Relaxed structures from a DFT study of Cr substituting for Rh at the Σ3 (111)[1-10] symmetric tilt grain boundary in CsCl-type RhAl

They can include metastable forms and reference structures, such as a clean host or a free molecule. Learned potentials proposed many of the starting structures, and made any amorphous part.

A periodic cell (Al64CrRh63, net moment 2.8 μB), relaxed in r2SCAN:
128
Lattice="11.9142 0 0 0 11.9142 0 0 0 11.9142" pbc="T T T"
Rh 2.945 0.001 0.001
Rh 5.955 0 0
Rh 8.966 0 0
Cr 11.913 0 0
Rh 11.913 2.944 0
Rh 2.984 2.986 0
Rh 5.955 2.976 0
Rh 8.927 2.986 0
Rh 2.974 5.957 0
Rh 5.956 5.957 0
Rh 8.937 5.957 0
Rh 11.913 5.957 0
Rh 2.984 8.929 0
Rh 5.956 8.938 0.001
Rh 8.927 8.929 0.001
Rh 11.913 8.97 0.001
Al 1.513 1.513 1.515
Al 4.465 1.487 1.487
Al 7.446 1.487 1.487
Al 10.398 1.513 1.515
Al 1.485 4.467 1.487
Al 4.468 4.469 1.49
Al 7.444 4.469 1.49
Al 10.427 4.467 1.487
Al 1.485 7.448 1.487
Al 4.468 7.445 1.49
Al 7.444 7.445 1.49
Al 10.427 7.448 1.487
Al 1.513 10.401 1.515
Al 4.465 10.428 1.487
Al 7.446 10.428 1.487
Al 10.398 10.401 1.515
Rh 11.913 0 2.947
Rh 2.984 0 2.987
Rh 5.956 0 2.977
Rh 8.927 0 2.986
Rh 2.983 2.985 2.985
Rh 5.956 2.979 2.979
Rh 8.928 2.985 2.985
Rh 11.913 2.986 2.986
Rh 2.977 5.957 2.979
Rh 5.956 5.957 2.978
Rh 8.934 5.957 2.979
Rh 11.913 5.957 2.976
Rh 2.983 8.93 2.985
Rh 5.956 8.936 2.979
Rh 8.928 8.93 2.985
Rh 11.913 8.929 2.986
Al 1.485 1.486 4.468
Al 4.468 1.489 4.47
Al 7.443 1.489 4.47
Al 10.426 1.486 4.468
Al 1.487 4.469 4.47
Al 4.468 4.47 4.47
Al 7.443 4.47 4.47
Al 10.424 4.469 4.47
Al 1.487 7.445 4.47
Al 4.468 7.444 4.47
Al 7.443 7.445 4.47
Al 10.424 7.445 4.47
Al 1.485 10.428 4.467
Al 4.468 10.425 4.47
Al 7.443 10.425 4.47
Al 10.426 10.428 4.468
Rh 2.975 0 5.958
Rh 5.956 0 5.958
Rh 8.936 0 5.958
Rh 11.913 0 5.958
Rh 2.977 2.979 5.958
Rh 5.955 2.978 5.958
Rh 8.934 2.979 5.958
Rh 11.912 2.976 5.957
Rh 2.976 5.957 5.957
Rh 5.956 5.957 5.958
Rh 8.935 5.957 5.958
Rh 11.913 5.957 5.958
Rh 2.977 8.936 5.957
Rh 5.956 8.936 5.957
Rh 8.934 8.936 5.958
Rh 11.913 8.938 5.958
Al 1.485 1.486 7.448
Al 4.468 1.489 7.445
Al 7.443 1.489 7.445
Al 10.426 1.486 7.448
Al 1.487 4.469 7.445
Al 4.468 4.47 7.445
Al 7.443 4.47 7.445
Al 10.424 4.469 7.446
Al 1.488 7.445 7.446
Al 4.468 7.445 7.445
Al 7.443 7.445 7.445
Al 10.424 7.445 7.445
Al 1.485 10.428 7.448
Al 4.468 10.425 7.445
Al 7.443 10.425 7.445
Al 10.426 10.428 7.448
Rh 2.984 0 8.929
Rh 5.955 0 8.939
Rh 8.927 0 8.929
Rh 2.983 2.985 8.93
Rh 5.956 2.979 8.936
Rh 8.928 2.985 8.93
Rh 11.913 2.986 8.929
Rh 2.977 5.957 8.936
Rh 5.956 5.957 8.937
Rh 8.934 5.957 8.936
Rh 11.913 5.957 8.939
Rh 2.983 8.93 8.93
Rh 5.955 8.936 8.936
Rh 8.928 8.93 8.93
Rh 11.913 8.929 8.929
Rh 11.913 0 8.968
Al 1.513 1.513 10.4
Al 4.465 1.486 10.428
Al 7.446 1.486 10.428
Al 10.398 1.513 10.4
Al 1.485 4.467 10.428
Al 4.468 4.469 10.425
Al 7.444 4.469 10.425
Al 10.426 4.467 10.428
Al 1.485 7.448 10.428
Al 4.467 7.445 10.425
Al 7.444 7.445 10.425
Al 10.427 7.448 10.428
Al 1.513 10.401 10.4
Al 4.465 10.428 10.428
Al 7.446 10.428 10.428
Al 10.398 10.401 10.4

A periodic cell (Al56CrRh55, net moment 3.7 μB), relaxed in r2SCAN with the first 20 atoms held:
112
Lattice="8.4246 0 0 4.2123 7.2959 0 0 0 24.8671" pbc="T T T"
Rh 2.106 1.216 0
Rh 6.318 1.216 0
Rh 4.212 4.864 0
Rh 8.425 4.864 0
Al 0 0 1.223
Al 4.212 0 1.223
Al 2.106 3.648 1.223
Al 6.318 3.648 1.223
Rh 4.212 2.432 1.934
Rh 8.425 2.432 1.934
Rh 6.318 6.08 1.934
Rh 10.531 6.08 1.934
Rh 4.212 2.432 22.933
Rh 8.425 2.432 22.933
Rh 6.318 6.08 22.933
Rh 10.531 6.08 22.933
Al 0 0 23.644
Al 4.212 0 23.644
Al 2.106 3.648 23.644
Al 6.318 3.648 23.644
Al 2.106 1.215 2.706
Al 6.319 1.216 2.706
Al 4.212 4.864 2.706
Al 8.424 4.864 2.703
Rh 2.106 3.647 3.673
Rh 6.319 3.647 3.673
Rh 4.212 7.295 3.674
Rh 8.425 7.295 3.673
Al 4.212 2.43 4.468
Al 8.425 2.429 4.473
Al 6.318 6.079 4.473
Al 10.531 6.079 4.473
Rh 8.425 4.862 5.348
Rh 2.106 1.214 5.352
Rh 6.319 1.214 5.352
Rh 4.212 4.862 5.352
Al 2.106 3.645 6.206
Al 6.319 3.645 6.206
Al 4.212 7.293 6.209
Al 8.425 7.293 6.205
Rh 4.212 2.428 7.054
Rh 8.425 2.427 7.065
Rh 6.318 6.076 7.065
Rh 10.531 6.076 7.065
Al 2.105 1.21 7.946
Al 6.32 1.21 7.946
Al 4.212 4.861 7.946
Al 8.425 4.859 7.923
Rh 2.108 3.642 8.74
Rh 6.317 3.642 8.74
Rh 4.212 7.291 8.749
Rh 8.425 7.293 8.739
Al 4.212 2.427 9.66
Al 8.425 2.406 9.707
Al 6.301 6.084 9.707
Al 10.549 6.084 9.707
Rh 8.425 4.859 10.438
Rh 2.132 1.225 10.501
Rh 6.293 1.225 10.501
Rh 4.212 4.829 10.502
Al 6.38 3.678 11.191
Al 10.469 3.678 11.191
Al 8.424 7.219 11.19
Al 4.212 7.291 11.204
Cr 4.212 2.432 12.434
Rh 8.425 2.446 12.434
Rh 6.333 6.072 12.434
Rh 10.516 6.072 12.433
Al 6.38 3.678 13.676
Al 10.469 3.678 13.676
Al 8.425 7.219 13.677
Al 4.212 7.29 13.663
Rh 2.132 1.225 14.366
Rh 6.293 1.225 14.366
Rh 4.212 4.829 14.365
Rh 8.425 4.859 14.429
Al 4.212 2.427 15.207
Al 8.424 2.406 15.16
Al 6.3 6.084 15.16
Al 10.548 6.084 15.161
Rh 2.108 3.642 16.127
Rh 6.316 3.642 16.127
Rh 4.212 7.291 16.118
Rh 8.424 7.293 16.128
Al 2.105 1.21 16.921
Al 6.32 1.21 16.921
Al 4.212 4.861 16.921
Al 8.424 4.859 16.945
Rh 4.212 2.428 17.813
Rh 8.424 2.427 17.802
Rh 6.318 6.076 17.802
Rh 10.531 6.076 17.802
Al 2.106 3.645 18.661
Al 6.319 3.645 18.661
Al 4.212 7.293 18.658
Al 8.424 7.293 18.662
Rh 2.106 1.214 19.515
Rh 6.319 1.214 19.515
Rh 4.212 4.862 19.515
Rh 8.424 4.862 19.519
Al 4.212 2.43 20.398
Al 8.425 2.429 20.394
Al 6.318 6.079 20.394
Al 10.531 6.079 20.394
Rh 2.106 3.647 21.194
Rh 6.318 3.647 21.194
Rh 4.212 7.295 21.193
Rh 8.424 7.295 21.194
Al 2.106 1.215 22.161
Al 6.319 1.215 22.161
Al 4.212 4.864 22.161
Al 8.425 4.864 22.164

A periodic cell (Al56CrRh55, net moment 3.8 μB), relaxed in r2SCAN with the first 20 atoms held:
112
Lattice="8.4246 0 0 4.2123 7.2959 0 0 0 24.8671" pbc="T T T"
Rh 2.106 1.216 0
Rh 6.318 1.216 0
Rh 4.212 4.864 0
Rh 8.425 4.864 0
Al 0 0 1.223
Al 4.212 0 1.223
Al 2.106 3.648 1.223
Al 6.318 3.648 1.223
Rh 4.212 2.432 1.934
Rh 8.425 2.432 1.934
Rh 6.318 6.08 1.934
Rh 10.531 6.08 1.934
Rh 4.212 2.432 22.933
Rh 8.425 2.432 22.933
Rh 6.318 6.08 22.933
Rh 10.531 6.08 22.933
Al 0 0 23.644
Al 4.212 0 23.644
Al 2.106 3.648 23.644
Al 6.318 3.648 23.644
Al 2.106 1.216 2.711
Al 6.318 1.216 2.709
Al 4.212 4.864 2.709
Al 8.424 4.864 2.709
Rh 0 -0.001 3.679
Rh 4.212 -0.001 3.679
Rh 2.106 3.647 3.679
Rh 6.319 3.647 3.678
Al 4.212 2.431 4.479
Al 8.425 2.431 4.48
Al 6.318 6.079 4.479
Al 10.531 6.079 4.475
Rh 2.106 1.215 5.36
Rh 6.318 1.214 5.361
Rh 4.212 4.863 5.361
Rh 8.425 4.863 5.361
Al 2.106 3.643 6.222
Al 6.318 3.646 6.215
Al 4.214 7.294 6.222
Al 8.423 7.294 6.222
Rh 4.21 2.428 7.077
Rh 8.427 2.427 7.077
Rh 6.318 6.079 7.077
Rh 10.531 6.077 7.078
Al 6.318 1.209 7.947
Al 4.209 4.862 7.947
Al 8.428 4.862 7.947
Al 2.106 1.212 7.969
Rh 6.318 3.644 8.749
Rh 0.028 0.012 8.782
Rh 4.184 0.012 8.782
Rh 2.106 3.611 8.782
Al 4.22 2.432 9.715
Al 8.417 2.432 9.715
Al 6.318 6.066 9.714
Al 10.53 6.075 9.673
Rh 6.318 1.221 10.484
Rh 4.221 4.854 10.485
Rh 8.416 4.854 10.485
Cr 2.106 1.211 10.829
Al 6.318 3.643 11.212
Al 10.53 3.768 11.223
Al 8.532 7.23 11.223
Al 12.529 7.23 11.223
Rh 4.205 2.426 12.407
Rh 8.431 2.426 12.407
Rh 6.319 6.085 12.407
Rh 10.531 6.076 12.445
Al 0.016 0.001 13.655
Al 4.197 0.001 13.655
Al 2.106 3.624 13.655
Al 6.319 3.64 13.662
Rh 2.106 1.21 14.338
Rh 6.319 1.213 14.366
Rh 4.216 4.855 14.366
Rh 8.421 4.855 14.366
Al 4.212 2.425 15.143
Al 8.425 2.425 15.143
Al 6.318 6.074 15.143
Al 10.531 6.073 15.145
Rh 2.106 3.638 16.106
Rh 6.319 3.642 16.112
Rh 4.216 7.293 16.106
Rh 8.421 7.293 16.106
Al 2.106 1.211 16.909
Al 6.318 1.21 16.911
Al 4.212 4.859 16.911
Al 8.425 4.859 16.911
Rh 4.213 2.428 17.79
Rh 8.423 2.428 17.79
Rh 6.319 6.074 17.79
Rh 10.531 6.075 17.788
Al 2.106 3.644 18.648
Al 4.213 7.293 18.648
Al 8.424 7.293 18.648
Al 6.318 3.644 18.652
Rh 2.106 1.214 19.504
Rh 6.318 1.213 19.506
Rh 4.212 4.862 19.506
Rh 8.425 4.862 19.506
Al 4.212 2.43 20.387
Al 8.424 2.43 20.387
Al 6.318 6.078 20.387
Al 10.531 6.078 20.388
Rh 2.106 3.647 21.188
Rh 6.318 3.647 21.189
Rh 4.212 7.295 21.188
Rh 8.424 7.295 21.188
Al 2.106 1.216 22.156
Al 6.319 1.216 22.157
Al 4.212 4.863 22.157
Al 8.425 4.864 22.157

A slab (Al56CrRh55, net moment 4.7 μB), relaxed in r2SCAN with the first 20 atoms held:
112
Lattice="8.4246 0 0 4.2123 7.2959 0 0 0 36.31" pbc="T T F"
Rh 4.208 2.438 16.63
Rh 8.42 2.438 16.63
Rh 6.314 6.086 16.63
Rh 10.526 6.086 16.63
Al 4.208 0.006 17.323
Al 8.421 0.006 17.323
Al 6.314 3.654 17.323
Al 10.527 3.654 17.323
Rh 2.102 1.222 18.542
Rh 6.314 1.222 18.542
Rh 4.208 4.87 18.542
Rh 8.42 4.87 18.542
Al 4.208 0.006 19.759
Al 8.421 0.006 19.759
Al 6.314 3.654 19.759
Al 10.527 3.654 19.759
Rh 4.208 2.438 20.448
Rh 8.42 2.438 20.448
Rh 6.314 6.086 20.448
Rh 10.526 6.086 20.448
Rh 8.421 2.459 6.524
Rh 6.333 6.075 6.524
Rh 10.509 6.075 6.524
Al 8.421 0.006 7.089
Al 6.326 3.66 7.169
Al 10.516 3.66 7.169
Al 8.421 7.289 7.169
Rh 2.127 1.236 8.084
Rh 6.29 1.236 8.084
Rh 4.208 4.841 8.083
Rh 8.421 4.87 8.119
Al 4.208 2.438 8.775
Al 8.421 2.435 8.904
Al 6.313 6.087 8.904
Al 10.529 6.087 8.904
Rh 4.208 0.018 9.799
Rh 8.421 0.005 9.817
Rh 2.113 3.647 9.799
Rh 6.304 3.647 9.799
Al 2.106 1.223 10.591
Al 6.311 1.223 10.591
Al 4.208 4.864 10.59
Al 8.421 4.869 10.6
Rh 4.208 2.438 11.494
Rh 8.421 2.442 11.502
Rh 6.318 6.083 11.501
Rh 10.523 6.083 11.501
Al 4.208 0.007 12.32
Al 8.42 0.005 12.324
Al 6.312 3.651 12.32
Al 10.529 3.651 12.32
Rh 2.1 1.221 13.198
Rh 6.316 1.221 13.198
Rh 4.208 4.871 13.198
Rh 8.421 4.87 13.206
Al 4.208 2.437 14.066
Al 8.42 2.437 14.075
Al 6.314 6.085 14.075
Al 10.527 6.085 14.075
Rh 4.208 0.007 14.877
Rh 8.42 0.005 14.879
Rh 6.313 3.652 14.878
Rh 10.528 3.652 14.878
Al 2.102 1.222 15.833
Al 6.314 1.222 15.833
Al 4.208 4.869 15.833
Al 8.42 4.87 15.835
Al 2.101 1.221 21.248
Al 6.315 1.221 21.248
Al 4.208 4.87 21.247
Al 8.42 4.87 21.242
Rh 4.208 0.003 22.203
Rh 8.42 0.005 22.204
Rh 6.316 3.654 22.203
Rh 10.524 3.654 22.203
Al 4.208 2.437 22.995
Al 8.42 2.434 23.013
Al 6.311 6.086 23.013
Al 10.528 6.086 23.013
Rh 2.101 1.22 23.881
Rh 6.314 1.22 23.881
Rh 4.208 4.869 23.881
Rh 8.42 4.869 23.878
Al 4.208 0.003 24.754
Al 8.42 0.005 24.76
Al 6.315 3.653 24.754
Al 10.525 3.653 24.754
Rh 4.208 2.436 25.559
Rh 8.42 2.428 25.593
Rh 6.306 6.088 25.592
Rh 10.534 6.088 25.592
Al 8.42 4.868 26.447
Al 2.1 1.219 26.498
Al 6.315 1.219 26.498
Al 4.208 4.87 26.498
Rh 8.42 0.004 27.296
Rh 6.318 3.654 27.261
Rh 10.521 3.654 27.261
Rh 8.42 7.294 27.261
Al 4.208 2.436 28.117
Al 8.42 2.42 28.325
Al 6.3 6.092 28.324
Al 10.54 6.092 28.324
Rh 8.42 4.868 28.914
Rh 2.128 1.236 29.024
Rh 6.287 1.236 29.024
Rh 4.208 4.838 29.025
Al 8.42 0.003 29.835
Al 6.414 3.708 29.852
Al 10.426 3.708 29.852
Al 8.42 7.185 29.852
Cr 4.208 2.436 30.722

A slab (Al56CrRh55, net moment 3.8 μB), relaxed in r2SCAN with the first 20 atoms held:
112
Lattice="8.4246 0 0 4.2123 7.2959 0 0 0 36.31" pbc="T T F"
Rh 4.208 2.438 16.63
Rh 8.42 2.438 16.63
Rh 6.314 6.086 16.63
Rh 10.526 6.086 16.63
Al 4.208 0.006 17.323
Al 8.421 0.006 17.323
Al 6.314 3.654 17.323
Al 10.527 3.654 17.323
Rh 2.102 1.222 18.542
Rh 6.314 1.222 18.542
Rh 4.208 4.87 18.542
Rh 8.42 4.87 18.542
Al 4.208 0.006 19.759
Al 8.421 0.006 19.759
Al 6.314 3.654 19.759
Al 10.527 3.654 19.759
Rh 4.208 2.438 20.448
Rh 8.42 2.438 20.448
Rh 6.314 6.086 20.448
Rh 10.526 6.086 20.448
Rh 4.117 2.385 6.531
Rh 8.511 2.385 6.531
Rh 10.526 6.086 6.451
Rh 6.314 6.19 6.532
Al 6.314 3.654 7.137
Al 10.526 3.747 7.103
Al 8.5 7.256 7.105
Al 12.552 7.256 7.105
Cr 2.102 1.222 7.928
Rh 6.314 1.236 8.08
Rh 4.22 4.862 8.079
Rh 8.408 4.862 8.079
Al 4.239 2.456 8.915
Al 8.389 2.455 8.915
Al 6.314 6.05 8.915
Al 10.526 6.086 8.873
Rh 0.017 0.018 9.775
Rh 4.186 0.018 9.775
Rh 2.102 3.629 9.775
Rh 6.314 3.654 9.815
Al 2.102 1.221 10.608
Al 6.314 1.209 10.592
Al 4.197 4.875 10.592
Al 8.431 4.875 10.592
Rh 4.207 2.437 11.502
Rh 8.421 2.437 11.502
Rh 6.314 6.087 11.502
Rh 10.526 6.086 11.493
Al 4.21 0.004 12.316
Al 8.418 0.004 12.316
Al 6.314 3.653 12.329
Al 10.526 3.655 12.315
Rh 2.102 1.222 13.202
Rh 6.314 1.222 13.197
Rh 4.208 4.869 13.197
Rh 8.42 4.869 13.197
Al 4.208 2.437 14.077
Al 8.42 2.437 14.077
Al 6.314 6.085 14.077
Al 10.526 6.085 14.073
Rh 4.209 0.005 14.876
Rh 8.419 0.005 14.876
Rh 6.314 3.653 14.878
Rh 10.526 3.654 14.876
Al 2.102 1.222 15.837
Al 6.314 1.221 15.835
Al 4.207 4.87 15.835
Al 8.421 4.87 15.835
Al 2.102 1.222 21.247
Al 6.314 1.222 21.247
Al 4.208 4.87 21.247
Al 8.42 4.87 21.247
Rh 4.208 0.005 22.202
Rh 8.42 0.005 22.202
Rh 6.314 3.653 22.202
Rh 10.526 3.653 22.202
Al 4.208 2.438 23.013
Al 8.42 2.438 23.013
Al 6.314 6.085 23.013
Al 10.526 6.085 23.013
Rh 2.102 1.222 23.878
Rh 6.314 1.222 23.878
Rh 4.208 4.87 23.878
Rh 8.42 4.87 23.878
Al 4.208 0.006 24.753
Al 8.42 0.006 24.753
Al 6.314 3.654 24.753
Al 10.526 3.654 24.753
Rh 4.208 2.438 25.588
Rh 8.42 2.438 25.588
Rh 6.314 6.086 25.588
Rh 10.526 6.086 25.588
Al 2.102 1.222 26.476
Al 6.314 1.222 26.476
Al 4.208 4.87 26.476
Al 8.42 4.87 26.476
Rh 4.208 0.007 27.26
Rh 8.42 0.007 27.26
Rh 6.314 3.655 27.26
Rh 10.526 3.654 27.26
Al 4.208 2.438 28.317
Al 8.42 2.438 28.317
Al 6.314 6.087 28.317
Al 10.526 6.087 28.317
Rh 2.102 1.223 28.96
Rh 6.314 1.223 28.96
Rh 4.208 4.871 28.96
Rh 8.42 4.871 28.96
Al 4.208 0.006 29.818
Al 8.42 0.006 29.818
Al 6.314 3.654 29.818
Al 10.526 3.654 29.818

A slab (Al56CrRh55, net moment 4 μB), relaxed in r2SCAN with the first 20 atoms held:
112
Lattice="8.4246 0 0 4.2123 7.2959 0 0 0 36.31" pbc="T T F"
Rh 4.208 2.438 16.63
Rh 8.42 2.438 16.63
Rh 6.314 6.086 16.63
Rh 10.526 6.086 16.63
Al 4.208 0.006 17.323
Al 8.421 0.006 17.323
Al 6.314 3.654 17.323
Al 10.527 3.654 17.323
Rh 2.102 1.222 18.542
Rh 6.314 1.222 18.542
Rh 4.208 4.87 18.542
Rh 8.42 4.87 18.542
Al 4.208 0.006 19.759
Al 8.421 0.006 19.759
Al 6.314 3.654 19.759
Al 10.527 3.654 19.759
Rh 4.208 2.438 20.448
Rh 8.42 2.438 20.448
Rh 6.314 6.086 20.448
Rh 10.526 6.086 20.448
Cr 4.208 2.438 6.254
Rh 8.42 2.427 6.497
Rh 6.305 6.091 6.497
Rh 10.536 6.091 6.497
Al 8.42 0.006 7.114
Al 6.404 3.706 7.182
Al 10.437 3.706 7.182
Al 8.42 7.199 7.182
Rh 2.163 1.257 8.038
Rh 6.253 1.257 8.038
Rh 4.208 4.798 8.036
Rh 8.42 4.87 8.128
Al 4.208 2.437 8.919
Al 8.42 2.414 8.884
Al 6.293 6.097 8.884
Al 10.547 6.097 8.884
Rh 4.208 0.008 9.801
Rh 8.42 0.005 9.786
Rh 6.312 3.652 9.801
Rh 10.528 3.652 9.801
Al 2.103 1.222 10.578
Al 6.313 1.222 10.578
Al 4.208 4.867 10.577
Al 8.42 4.869 10.612
Rh 4.208 2.438 11.51
Rh 8.42 2.436 11.495
Rh 6.313 6.086 11.494
Rh 10.527 6.086 11.494
Al 4.208 0.005 12.322
Al 8.42 0.005 12.318
Al 6.314 3.653 12.322
Al 10.526 3.653 12.322
Rh 2.1 1.22 13.195
Rh 6.316 1.22 13.195
Rh 4.208 4.871 13.194
Rh 8.42 4.87 13.204
Al 4.208 2.437 14.078
Al 8.42 2.436 14.073
Al 6.312 6.086 14.073
Al 10.528 6.086 14.074
Rh 4.208 0.005 14.876
Rh 8.42 0.005 14.876
Rh 6.314 3.653 14.876
Rh 10.526 3.653 14.876
Al 2.101 1.222 15.833
Al 6.314 1.222 15.833
Al 4.208 4.87 15.833
Al 8.42 4.87 15.838
Al 2.102 1.222 21.247
Al 6.314 1.222 21.247
Al 4.208 4.87 21.247
Al 8.42 4.87 21.248
Rh 4.208 0.005 22.202
Rh 8.42 0.005 22.202
Rh 6.314 3.653 22.202
Rh 10.526 3.653 22.202
Al 4.208 2.437 23.013
Al 8.42 2.437 23.013
Al 6.314 6.085 23.013
Al 10.526 6.085 23.013
Rh 2.102 1.221 23.878
Rh 6.314 1.221 23.878
Rh 4.208 4.869 23.878
Rh 8.42 4.869 23.878
Al 4.208 0.005 24.753
Al 8.42 0.005 24.753
Al 6.314 3.653 24.753
Al 10.526 3.653 24.753
Rh 4.208 2.438 25.588
Rh 8.42 2.438 25.588
Rh 6.314 6.085 25.588
Rh 10.526 6.085 25.588
Al 2.102 1.222 26.476
Al 6.314 1.222 26.476
Al 4.208 4.87 26.476
Al 8.42 4.87 26.476
Rh 4.208 0.006 27.26
Rh 8.42 0.006 27.26
Rh 6.314 3.654 27.26
Rh 10.526 3.654 27.26
Al 4.208 2.438 28.317
Al 8.42 2.438 28.317
Al 6.314 6.086 28.317
Al 10.526 6.086 28.317
Rh 2.102 1.223 28.96
Rh 6.314 1.223 28.96
Rh 4.208 4.871 28.96
Rh 8.42 4.871 28.96
Al 4.208 0.006 29.818
Al 8.42 0.006 29.818
Al 6.314 3.654 29.818
Al 10.526 3.654 29.818
